Simulation summary

- ferroelectric NbLiO3, Pt at the Nb position (PtNb): DFT-r2SCAN (remark: this charge state isn't settled) Q_Bader(Pt), q = -3 1.26 e
- monoclinic ZrO2 (P21/c, monoclinic), Au at the Zr position (AuZr), charge state -3: DFT-r2SCAN Bader charge on a single O atom at 2.0 Å from the defect centre -1.17 e, Bader charge on a single O atom at 2.2 Å from the defect centre -1.14 e, Bader charge on a single O atom at 2.4 Å from the defect centre -1.30 e, Bader charge on a single O atom at 2.5 Å from the defect centre -1.23 e, mean Bader charge per atom for 2 O atoms lying 2.8 Å from the defect center -1.29 e, Bader charge on a single O atom at 3.0 Å from the defect centre -1.31 e
- BeTe (F-43m, cubic), sheared along [11-2] on (111), cell otherwise free to relax: HSE06 on r2SCAN geometries (remark: on a coarse k-mesh that may miss the band edges) band gap at the r2SCAN maximum stress 0.54 eV
- indium gallium oxide (amorphous, 2 In per 1 Ga), In atom (bonded to 4 O; 3.99 Å from the defect) at an O vacancy (charge +2; the missing O was bonded to 3 In and 1 Ga; nearest metals In at 2.3 Å, Ga at 2.4 Å, In at 2.5 Å, In at 3.2 Å and Ga at 3.5 Å): DFT-r2SCAN (remark: not checked against measurements; a learned potential made the glass; without the cell's charged background, about 0.2 eV higher per unit of positive charge; with the core hole its sign may differ) initial-state indium 1s core-electron binding energy minus its mean value in the film without defects 0.04 eV, initial-state indium 1s core-electron binding energy minus that of the same atom without the defect 0.09 eV
- reaction Rh(CH2CHCHCH2)(Cp)* → Rh(CH2CHCHCH2)* + (Cp)* on Rh(100): optB88-vdW//rev-vdW-DF2 (remark: this method puts whole depositions too far uphill; an adsorbate's ring lies on the surface, and has nearly left its metal) ΔEr (each adsorbed species calculated separately) -0.87 eV
- the reaction Al(Me-amd)(CH3)2* → Al(CH3)2* + Me-amd* on Al-terminated NiAl(100), Me-amd: N,N'-dimethylacetamidinate: harmonic transition-state theory on rev-vdW-DF2 (remark: this method missed its lab check on barriers; the barrier may be far too high, as the path may not begin at the reactant's lowest pose) log10 k_fwd (s⁻¹) at 200 °C 5.9, log10 k_fwd (s⁻¹) at 300 °C 7.4, log10 k_fwd (s⁻¹) at 400 °C 8.4, log10 of the reverse rate coefficient in s⁻¹ per surface site at 300 °C, for unit coverages of the reacting species 6.8, log10 of the reactive sticking coefficient at 300 °C 0.0
- SiH3SiH2 adsorbed on the I-precovered (5.6 nm⁻²), Si-terminated (112) surface of tetragonal MoSi2, A = 1.24 nm²: rev-vdW-DF2 (remark: the surface itself rearranges; the layer rearranges into a higher form than its reference, and a lower one may exist; the search may have missed a lower arrangement of the layer) Bader charge on the adsorbate (net) 0.02 e, adsorption-induced work function change -0.33 eV, harmonic ν_max of the adsorbate 2171 cm⁻¹
- glassy In2O3, O atom (bonded to 4 In at 2.09 to 2.37 Å), non-defective cell, melt-quench realization 7: DFT-r2SCAN (remark: such values missed their lab check; a learned potential made the glass) NQCC C_Q for ¹⁷O -1.29 MHz, ηQ 0.44